Computed values

compound & system & method & e²qQ/h for ⁶⁹Ga [MHz] & Voronoi atomic spin population ρ [electrons] \\
\hline
GaN & Ga-site vacancy paired with a S-on-N substitution, charge 0, spin 1, about C1 symmetry, nucleus: Ga with 4 N at 1.93 to 1.95 Å, 1.93 Å from the atom with the most spin & r2SCAN on HSE06 geometries & 9.27 & -0.006 \\